formula  system  method  remark  result
free-standing (001) slab of polar orthorhombic (Pca21) HfO$_2$ with 6 cation layers  polar axis along c, 1×2 supercell, positive face with 2 added OH⁻ and negative face with 2 added H⁺, 1 substitutional Ta on Hf and 1 substitutional N on O per 52 Å² cell, dopants in the outermost cation plane on the negative side  PBEsol on r2SCAN+rVV10 geometries  not checked against measurements  E$_{sol}$ (monoclinic TaON consumed, monoclinic HfO$_2$ released) -0.530 eV per Ta
a free-standing (100) film of 6 cation layers cut from polar orthorhombic (Pca21) ZrO2  polar axis c, 1×2 cell, bare, doped with 1 Ta for Zr and 1 N for O per 51 Å² cell, dopants in the second cation layer  LDA on r2SCAN+rVV10 geometries  not checked against measurements; the doped film is only metastable  E$_{sol}$ (monoclinic TaON consumed, monoclinic ZrO$_2$ released) 0.520 eV per Ta; change in vacuum-level offset upon doping (face nearer the dopants minus far face) -0.07 eV